Substitutional antimony on the magnesium site in orthorhombic MgVO₃ [No. 63] (x_Sb = 12.5%) was studied in r2SCAN meta-GGA, where its cell parameter a equals 5.269 Å, its lattice constant b equals 10.17 Å, its cell parameter along the c axis equals 5.243 Å, its mean dopant-site bond length (CN = 5) equals 2.249 Å and its per-atom volume change ΔV/V0 equals 1.071 %.
tetragonal HgMoNiIr [No. 139] was studied in HSE06 hybrid DFT, where its volume per atom equals 15 Å³ per atom.
Within GGA-PBEsol, the (1 1 0) surface of MnP-type tungsten monophosphide (5.6-Å-thick slab) is found to have an E_surf of 2.6 J/m^2.
Within r2SCAN+D3(BJ)-ATM+SOC, substitutional cadmium on the gallium site in tetragonal Y₂Ir₃GaSi₄ [No. 115] (1/4 substitution) is found to have an electronic DOS in a window of about ±0.4 eV centered on the Fermi energy of 0.431 states/eV per atom.
A neutral missing cobalt atom in hexagonal FeCo₃Ni₃ [No. 176] (vs. pure elements, 28 atoms/cell) was studied in HSE06 hybrid DFT (remark: doubtful: it includes the strain energy of another functional's geometry), where its ΔEf equals 1.4 eV.
Within MS0, Y2Ni3 [Cmce] is found to have an electronic DOS in a window of about ±0.2 eV centered on the Fermi energy of 0.649 states/eV per atom.
The (112̄0) surface of hexagonal Sr₂PdGa₃ [No. 187] (4.3-Å-thick slab) was studied in HSE06 hybrid DFT (remark: doubtful: it includes the strain energy of another functional's geometry), where its E_surf equals 0.8 J/m^2.
A neutral Ga-on-S antisite in In3GaTe3S [Cm] (32-atom cell, from the pure elements) was studied in DFT-LDA (remark: doubtful: it includes the strain energy of another functional's geometry), where its ΔEf equals 1.7 eV.